First-principles data

HfSnO₄ (Cm, no. 8)
functional: PBE0
calculated band gap: 5.04 eV